Formula  Case  Functional  Remark  Result
H-terminated Si(110) (one H per top-layer Si atom)  reaction GeH4 → GeH3* + H* (opening one of the surface's Si-Si bonds), simulation cell cross-section 1.25 nm²  ωB97M-V//r²SCAN+rVV10  r2SCAN+rVV10 missed its lab check on barriers  barrier height measured from the adsorbed state 2.89 eV; transition-state energy relative to the separated reactants 2.70 eV
pristine TiN(100)  reaction [C5H7O2]* + WCl5 → Cl* + [C5H7O2]WCl4* at a full inhibitor layer of acetylacetone (enol) (bound by Hacac → C5H7O2* + ½ H2; 3.4 per nm²), simulation cell cross-section 1.78 nm²  optB88-vdW//r²SCAN+rVV10  not checked against measurements; the adsorbed precursor is ionized, so this holds only at about one per cell  barrier height measured from the adsorbed state 2.24 eV
amorphous Si3N4 with 4.3 NH2 and 4.3 NH per nm²  reaction C2H5S2* + H* → ethanedithiol at a full inhibitor layer of 1,2-ethanedithiol (bound by ethanedithiol + NH2* → C2H5S2* + NH3; 3.4 per nm²), 1.16 nm² cell  r²SCAN+rVV10  this method missed its lab check on layers' densities and losses; a lower path may exist; its edge-sharing tetrahedra may be unusually reactive; one patch of a glass that a learned potential made; the products lie above the transition state; the reference surface relaxed to a lower form; the slab has a lower form  activation energy (E<sub>act</sub>) 2.40 eV
α-quartz SiO2(0001) with 9.7 geminal silanols per nm²  etch step (*O)2SiF2 + HF(g) + H2O(g) → (*O)SiF3 + *OH + H2O(g) (HF breaking the Si-O back bond, with H2O as the proton's relay), 1.44 nm² cell  r²SCAN+rVV10  this method missed its lab check on barriers; a higher saddle may lie on the way; a lower path may exist; the saddle covers only a later part of the step  barrier height measured from the adsorbed state 1.13 eV; transition-state energy relative to the separated reactants -0.23 eV
Si<sub>0.5</sub>Ge<sub>0.5</sub>(100)-(2×1) with one H per dimer atom  etch step (*Ge)(*GeH)(*Si)SiH + HF(g) + H2O(g) → (*Ge)(*GeH)(*Si)SiF + H2(g) + H2O(g) (HF replacing H, with H2O as the proton's relay), site with one Si atom initially bonded to one H (1.49 Å), one Si (2.36 Å) and two Ge (2.40, 2.45 Å), 1.22 nm² surface cell  ωB97M-V//r²SCAN+rVV10 with a CCSD(T) cluster correction  r2SCAN+rVV10 missed its lab check on barriers; one random arrangement of the alloy  barrier height measured from the adsorbed state 1.39 eV; transition-state energy relative to the separated reactants 0.73 eV; reverse reaction barrier with the products still adsorbed 2.07 eV; max_(i<j) (E<sub>j</sub> − E<sub>i</sub>) along the reaction path, including desorption 1.39 eV
Ru(0001) with its terrace covered by 1.0 Cl per nm²  etch step *RuCl2 + *Cl → RuCl3(g) (the Ru is an adatom, and takes Cl from the terrace), 1.01 nm^2 surface supercell  RPBE//r²SCAN+rVV10  not checked against measurements; its electronic state is in doubt; the products lie above the transition state; the saddle covers only part of the step; the saddle may be that of another motion  ΔE‡ 0.70 eV
hydroxylated anatase TiO2(001), with 4.7 terminal OH per nm²  reaction O-H* + AlMe3 → O-AlMe2* + CH4 (first ligand exchange), 1.28 nm² cell  r²SCAN+rVV10  this method missed its lab check on barriers  ΔE‡ (from the adsorbed state) 0.35 eV; transition-state energy relative to the separated reactants -1.04 eV
Cu2O(100) with 5.6 bridging OH per nm² (a model of copper's native oxide)  reaction O-[C3H9Si]* + MoCl5 → O-MoCl4* + [C3H9Si]Cl at a full inhibitor layer of (dimethylamino)trimethylsilane (bound by SiMe3(NMe2) + H* → SiC3H9* + C2H7N; 2.8 per nm²), 1.43 nm² cell  optB88-vdW//r²SCAN+rVV10  not checked against measurements; an unconfirmed saddle; its electronic state is in doubt; the adsorbed precursor is ionized, so this holds only at about one per cell  barrier height measured from the adsorbed state 3.08 eV
adsorbate-free amorphous InGaZnO<sub>4</sub>  etch step HBr(g) → Br (on 2 Zn) + H (on 1 O) (HBr splitting its H-Br bond, starting over In and O), 1.16 nm^2 surface supercell  r²SCAN+rVV10  not checked against measurements; no saddle was found; one patch of a glass that a learned potential made  E<sub>a</sub> from the initial state of the path 0.00 eV
amorphous Al<sub>2</sub>O<sub>3</sub> with 7.2 OH per 100 Å² of surface  reaction C2H3O2* + H* → AcOH at a full inhibitor layer of acetic acid (bound by AcOH + OH* → C2H3O2* + H2O; 5.4 per nm²), simulation cell cross-section 1.11 nm²  ωB97M-V//r²SCAN+rVV10  r2SCAN+rVV10 missed its lab check on layers' densities and losses; an unconfirmed saddle; one patch of a glass that a learned potential made; the slab has a lower form  activation energy (E<sub>act</sub>) 1.78 eV
(110) MgF<sub>2</sub> surface  ligand transfer F* + BCl3 → Cl* + BFCl2, which hands Cl to a top Mg atom (originally bonded to 5 F), 1.58 nm^2 surface supercell  r²SCAN+rVV10  this method missed its lab check on barriers; no saddle was found; the ligand ends on another atom  barrier height measured from the adsorbed state 0.58 eV
amorphous HfO2 with 6.7 OH per nm²  reaction O-H* + SiMe3(NEt2) → O-SiMe3* + HNEt2 (SiMe3(NEt2) = (diethylamino)trimethylsilane), 1.19 nm² cell  r²SCAN+rVV10  this method missed its lab check on barriers; one patch of a glass that a learned potential made; the saddle covers only part of the step  barrier height measured from the adsorbed state 0.80 eV; transition-state energy relative to the separated reactants -0.31 eV
clean InN(10-10)  reaction SiH4(g) → SiH3* + H* (dissociative adsorption; SiH3 goes to the N atom and H to the In atom) at two bonded surface atoms (bare In and bare N), 1.61 nm² cell  HSE06-D3(BJ)//r²SCAN+rVV10  r2SCAN+rVV10 missed its lab check on barriers  ΔE‡ (from the adsorbed state) 0.15 eV; transition-state energy relative to the separated reactants -0.42 eV; ΔE‡_rev 2.38 eV; effective energy barrier (largest climb from any state to any later state on the path) 0.15 eV
bare W(110) surface  reaction Hf(OtBu)4 → Hf(OtBu)3* + OtBu* (Hf(OtBu)4 = tetrakis(tert-butoxo)hafnium), simulation cell cross-section 1.48 nm²  r²SCAN+rVV10  this method missed its lab check on barriers; crowded by its periodic images  barrier height measured from the adsorbed state 0.48 eV; transition-state energy relative to the separated reactants -2.91 eV